First-principles data

the second intermediate in the cleavage of the Si–O bond of the SiO₂ cluster model Si(OSiH₃)(OH)₂-OH by H₂F₃⁻ in aqueous solution (3 further explicit waters, etchant at 1 mol/L, associative path; at this point: adduct) was studied in ωB97M-V/SMD//B3LYP-D4, where its Wiberg index of the scissile Si–O bond to the leaving group equals 0.42, its IAO net charge q(Si) of the central atom equals 1.92 e, its IAO charge on the leaving O equals -0.72 e and its Wiberg bond order (WBO) of the new silicon–fluorine bond equals 0.50.
Within LAK on r²SCAN geometries, an O atom (bonded to 5 In; 3.02 Å from the defect) at interstitial H (charge -1; as a hydroxyl; nearest metals Ga at 2.6 Å, In at 2.7 Å, In at 2.7 Å, In at 2.8 Å and Ga at 3.0 Å) in non-crystalline In-Ga oxide of metal composition In:Ga = 2:1 (remark: such values missed their lab check; a learned potential made the glass; it may ionize in a larger cell; metals trap two of the electrons, and in HSE06 such forms are almost never as stable as charge +1) is found to have a C_Q(¹⁷O) of 1.96 MHz.
Within RPBE//rev-vdW-DF2, BH₃(ads) → BH₂(ads) + H(ads) on Ir(111) with 1.9 nm⁻² of preadsorbed hexafluoroacetylacetonate (1.61 nm² cell, hfac: hexafluoroacetylacetonate) (remark: no saddle was found on the path; the clean surface's cell may differ in width; the clean surface's value is doubtful) is found to have a change in peak energy of the proposed reaction pathway from the clean surface, both referenced to the gas phase of 0.48 eV.
The Be-F pair (Be_Ga–Fᵢ) in hexagonal GaN (charge -1, spin 1/2, about Cs symmetry, nucleus: F with 1 Be at 1.54 Å, part of the defect, 2.05 Å from the atom with the most spin) was studied in DFT-HSE06 (remark: in a test radical the isotropic part was over 25% off the all-electron value), where its principal value of A(¹⁹F) with the smallest magnitude equals 326 MHz, its intermediate-magnitude principal value of the ¹⁹F hyperfine tensor equals 327 MHz, its largest-magnitude principal value of the ¹⁹F hyperfine tensor equals 942 MHz and its core contribution to the ¹⁹F Fermi-contact hyperfine coupling equals -137 MHz.
Within transition-state theory on r²SCAN+rVV10, one He atom in amorphous Sc2O3 (at one cell's bottleneck, in a ring of 4 Sc and 4 O atoms, centred 1.5 Å from the nearest atom of the undisturbed glass, closest contact He to O 2.04 Å) (remark: not checked against measurements; a learned potential made the glass; uncertain by an order of magnitude or more; a real film may be far more permeable) is found to have a decadic logarithm of the gas permeability coefficient in mol·m⁻¹·s⁻¹·Pa⁻¹ for that cell at infinite dilution and 25 °C of -37.3, a decadic logarithm of the gas permeability coefficient in mol·m⁻¹·s⁻¹·Pa⁻¹ for that cell at infinite dilution and 200 °C of -28.5 and a decadic logarithm of the gas permeability coefficient in mol·m⁻¹·s⁻¹·Pa⁻¹ for that cell at infinite dilution and 400 °C of -24.1.
a single V adatom on bare InP(110) was studied in r²SCAN+rVV10 (remark: this method missed its lab check on metal adatoms; the adatom is metastable, as it's lower once it enters or rearranges the surface; it lies within the top layers, so is no ordinary adatom; functionals disagree on its spin), where its adatom adsorption energy E_ads (gas-phase atom as zero, negative if bound) equals -3.260 eV.
Within one-shot HSE06 on r²SCAN+rVV10 orbitals and geometries, a polar o-phase (Pca21) ZrO₂ (001) film with 6 layers of metal ions and vacuum on both sides (polar axis along c, 1×2 supercell (53 Å²) with 2 OH⁻ adsorbed on the positive surface and 2 H⁺ on the negative surface, 2 Sm substituting for Zr and 1 oxygen vacancy, dopants in the outermost cation layer of the positive polar surface) (remark: the same calculation in r2SCAN+rVV10 missed its lab check; includes a lasting rearrangement of the host; the doped film is only metastable with the dopants in the middle; includes a rearrangement of a face with the dopants in the middle) is found to have a Sm segregation energy relative to the central layer of the film, negative for favorable segregation of -0.284 eV per Sm.
the reaction 2 Co(acac)2(g) + 7 Si2Cl6(g) → Co2Si(s) + 13 SiCl2(g) + 6 C2H2(g) + 8 CO(g) + 16 HCl(g) (acac: acetylacetonate) was studied in ωB97M-V with measured sublimation enthalpies and rev-vdW-DF2's formation energy of the solid (remark: this method missed its lab check), where its reaction enthalpy ΔH at T = 298 K equals 51.08 eV.
Within PBE0-D3(BJ)/SMD//B3LYP-D4 with no outer waters, the aqueous conversion of [Ce(C2O4)(OH)(H2O)5]⁺ (square antiprismatic, singlet, ligand bound by 2 carboxyl O) to [Ce(C2O4)(OH)(H2O)4]⁺ (pentagonal bipyramidal, singlet, ligand bound by 2 carboxyl O) (balanced by liquid water; ligand, in any protonation state: oxalate) (remark: not checked against measurements) is found to have a ΔG⦵ at 25 °C of -9.9 kJ mol⁻¹.
near-interface N vacancy in Si₃N₄/GaN(1-100) (d = 4.1 Å from interface 2 into a-Si₃N₄, local coordination 3 × Si) was studied in DFT-r2SCAN (remark: one site in one model; shallow levels aren't counted), where its stable charge from the valence band maximum to the conduction band minimum of GaN equals 1 e.
The etch step (*Ge)2(*SiH)Ge• + SF6(g) → (*Ge)2(*SiH)GeF + SF5(g) (the dangling bond taking F from SF6) on (100) surface of Si₀.₅Ge₀.₅ in the 2×1 reconstruction with one H at each end of every dimer (1.22 nm² slab model) was studied in rev-vdW-DF2//r²SCAN+rVV10 (remark: not checked against measurements; one random arrangement of the alloy), where its E_ads of the reactant (negative if bound) equals -0.22 eV, its reaction energy from separated reactants to separated products equals -0.71 eV, its energy of the adsorbed products relative to the separated reactants equals -1.10 eV and its desorption energy of the gas-phase product equals 0.39 eV.
PbTiO₃ crystallized in a perovskite lattice ((111)-oriented film, +2% biaxial strain, Cm, apc ≤ bpc ≤ cpc) was studied in PBEsol on r²SCAN+rVV10 geometries (remark: not checked against measurements), where its mean Born effective charge Z*aa of O equals -3.23 e, its mean O BEC along b equals -3.23 e and its average Born effective charge of O along the c axis equals -2.98 e.
Within ωB97M-V/SMD//B3LYP-D4 with 12 explicit outer waters, [Ti(C₂H₈O₇P₂)(OH)₂(H₂O)₂]²⁺(aq) (octahedral, singlet, ligand bound by 2 phosphoryl O, protonated at alcohol O and phosphoryl O ×4; ligand, in any protonation state: 1-hydroxyethane-1,1-diphosphonate) (remark: a species often fell apart among outer waters) is found to have a net IAO charge on the outer-sphere waters of 0.99 e.
a perfect crystal of L12 Al3Sc (pulled normal to (210) at 0 K with the lateral lattice held and no shear, in its smallest cell, which allows no slip, tension positive) was studied in DFT-PBEsol, where its normal stress σ at a strain of 0% equals 0.0 GPa, its normal stress σ at a strain of 3% equals 4.9 GPa, its normal stress σ at a strain of 6% equals 8.7 GPa, its normal stress σ at a strain of 9% equals 10.9 GPa, its normal stress σ at a strain of 12% equals 12.6 GPa and its normal stress σ at a strain of 15% equals 13.9 GPa.
The ligand transfer F* + AlCl(CH3)2 → CH3* + AlFCl(CH3), which hands CH3 to the added Ga atom (originally bonded to 6 F) on (01-12) GaF₃ with one additional GaF₃ unit (A = 2.01 nm² per surface cell) was studied in r²SCAN+rVV10, where its r(C-Ga) at the TS, bond formed equals 2.87 angstrom, its r(Al-F) at the TS, bond formed equals 1.90 angstrom, its aluminum-carbon distance in the transition-state geometry, for the bond that breaks equals 1.99 angstrom, its fluorine-gallium distance in the transition-state geometry, for the bond that breaks equals 1.80 angstrom and its lower bound on the magnitude of the transition-state imaginary frequency equals 107 cm⁻¹.
Within r²SCAN on HSE06 geometries, the Sr-Ta pair (SrZr–TaZr) in monoclinic ZrO₂ (charge 0, spin 1/2, about C1 symmetry, nucleus: O with 2 Zr at 2.04 to 2.10 Å, 1 O at 2.09 Å and 1 Sr at 2.38 Å, with the most spin) (remark: this charge is never the stable one) is found to have a CQ(¹⁷O) of -8.06 MHz and a spin density integrated over the atom's Voronoi cell of 0.517 electrons.